Calculated properties

r²SCAN predicts that HfTi2GeN (Cmcm) has an enthalpy of formation of -1.23 eV atom⁻¹. r²SCAN, for one domain at 0 K gives NaLi5Zn3S6 (P31m) a magnitude of the longitudinal piezoelectric coefficient d_33 along c of 15.4 pC/N. r²SCAN+rVV10 gives the (100) surface of Hg2GeTe4 (I-4) a surface energy of 0.39 J/m^2. r²SCAN gives Cu2MgSiSe4 (Pmn21) a shear modulus of elasticity of 26 GPa and a Young modulus of 68 GPa. r²SCAN+U gives K7Ba5Cu7O12 (P-1) a volume of 19.7 A^3/atom. Meep, on r²SCAN with the gap of HSE06 gives AgSi2P3 (Cmc2_1) (gap: HSE06, wavelength: 365, period: 100, width: 30, height: 150) an extinction ratio of the wire-grid polariser at a wavelength of 365 nm of 40.0 dB and a wire-grid polarizer transmittance at 365 nm of 63 %. r²SCAN+rVV10 gives the (11-26) surface of Na2SnGeBr6 (R3) a surface energy of 0.20 J/m^2. a calculation of effective masses (r²SCAN on HSE06's structure, without spin-orbit coupling) gives HfTa2TeO10 (I-4m2) (remark: or more) a m_h* along the heaviest direction of 50 mₑ. r²SCAN predicts that β-beryllium monoxide has an a-axis lattice thermal conductivity at 300 K (r2SCAN, phonon BTE) of 159.73 W/m·K, a b-axis lattice thermal conductivity at 300 K from the Boltzmann transport equation with r2SCAN of 159.73 W/m·K, a κ_L,c(300 K) from DFT (r2SCAN) + phonon BTE of 299.85 W/m·K, a Λ_50 at 300 K (phonon BTE, r2SCAN) of 106.7 nm, a lattice contribution to the thermal conductivity at 300 K (directional average, single isotope per element, r2SCAN + BTE) of 208.12 W/m·K and a four-phonon (4ph) share of scattering among the phonons responsible for heat transport at 300 K from the Peierls–Boltzmann equation in r2SCAN of 4.2 %. Measurements on BeO (P63mc) find a thermal conductivity of 250 W/(m K) (substrate). Measurements on BeO (bromellite, P63mc) find a thermal conductivity of 370 W/(m K) (in the basal plane). HSE06, on the structure from r²SCAN+U gives bismuth iron molybdate (C2/c) an electronic contribution to the dielectric constant of 5.10. G₀W₀@r²SCAN predicts that ZnThF6 (R-3m) has a calculated direct–fundamental quasiparticle gap difference (G₀W₀, electron–hole interaction neglected) of 0.08 eV. r²SCAN gives HfTaNb2C2N2 (I4/mmm) a bulk modulus B_0 of 312 GPa. Boltzmann equation in PET-MAD, on a structure that the potential relaxed and DFT didn't predicts that Cu3Cd2SbO6 (C2/m) (temperature: 300, grain: 50) has a relative coherence contribution to the lattice thermal conductivity at 300 K (BTE, machine-learned potential) of 5.00 %, a 4ph share of the total scattering rate of heat-carrying phonons at 300 K (phonon BTE with an ML potential) of 15.0 %, a phonon MFP at 50% of cumulative κ_L at 300 K from the Boltzmann transport equation with an MLIP of 30.8 nm, a lattice thermal conductivity along the a axis at 300 K from the Boltzmann transport equation with a machine learning interatomic potential of 4.51 W/m·K, a phononic thermal conductivity κ_ph parallel to the crystallographic b axis at 300 K from the BTE with a machine learning potential (MLP) of 2.82 W/m·K and a κ_L,c(300 K) from MLIP + phonon BTE of 7.25 W/m·K. r²SCAN predicts that the (110) surface plane of HfZrCo2Sb2 (P-4m2) (NSP calculation) has a surface energy of 2.07 J/m^2. G₀W₀@PBEsol gives D03 FeCo3 a τ_e at 2 eV (G₀W₀, PBEsol starting point) of 2.5 fs, a PBEsol+G₀W₀ inelastic mean free path (IMFP) of 2 eV electrons of 2.0 nm, a PBEsol+G₀W₀ inelastic mean free path (IMFP) of 5 eV electrons of 1.2 nm, a G0W0/PBEsol hot-hole lifetime at 2 eV of 3.1 fs, an inelastic mean free path λ_h for holes at 2 eV from one-shot GW with a PBEsol starting point of 0.6 nm and a ratio of majority-spin to minority-spin electron inelastic mean free paths at 2 eV (G0W0 on PBEsol) of 14.6. r²SCAN predicts that CeCmO4 (P2_1/m) has a bulk modulus B_0 of 134 GPa. r²SCAN gives AlCrP2O2N4 (Pmc2_1) a shear modulus of elasticity of 169 GPa and a Young modulus of 412 GPa. GGA-PBEsol gives CdSbP (P4_122) (temperature: 300) a κ_lat,c (300 K, BTE, PBEsol) of 2.72 W/m·K. r²SCAN predicts that C15 PrNi2 has a r2SCAN electron-phonon resistivity at 300 K in the lowest-resistivity direction of 22.64 μΩ cm. r²SCAN, quasi-harmonic to first order predicts that Eu2Cu9In8 (R-3m) has a r²SCAN orientation-averaged coefficient of linear thermal expansion at 300 K of 20.2 ×10⁻⁶ K⁻¹, an average Grüneisen parameter at 300 K (r2SCAN) of 2.25 and an α_V B_T (300 K, r²SCAN) of 5.06 MPa/K. r²SCANh predicts that Hg2SnSiP4 (I-4) has an enthalpy of formation of -0.08 eV atom⁻¹. r²SCAN gives CaCu4P2 (P4_2/mnm) an enthalpy of formation of -0.52 eV atom⁻¹. r²SCAN gives ZnGa3ON3 (P3m1) a volume of 11.5 A^3/atom. r²SCAN, intrinsic part, bands filled at 300 K predicts that Sc2Sb3Te (P4mm) has a spin-Hall conductivity (SHC) at the r²SCAN level of -19 ħ/e S/cm and a r2SCAN spin Hall conductivity with spin polarization parallel to the spin current of 236 ħ/e S/cm.